Calculated properties

amorphous SiO2 with 4.1×10¹⁴ OH/cm², reaction O-H* + O-B(OH)2* → (O)2B(OH)* + H2O (condensation; following O-H* + BCl3 → O-BCl2* + HCl and then O-BCl2* + H2O → O-BCl(OH)* + HCl and then O-BCl(OH)* + H2O → O-B(OH)2* + HCl; the grafted B is bonded to one O of the surface), surface cell area 1.45 nm²
functional: transition-state theory on ωB97M-V//r²SCAN+rVV10 with a CCSD(T) cluster correction
remark: not checked against measurements; one patch of a glass that a learned potential made
log₁₀ of the first-order rate constant for barrier crossing at 100 °C, in s⁻¹: 1.6
log₁₀ of the first-order rate constant for barrier crossing at 200 °C, in s⁻¹: 3.8
log₁₀ of the first-order rate constant for barrier crossing at 300 °C, in s⁻¹: 5.3
log₁₀ of the first-order rate constant for barrier crossing at 400 °C, in s⁻¹: 6.3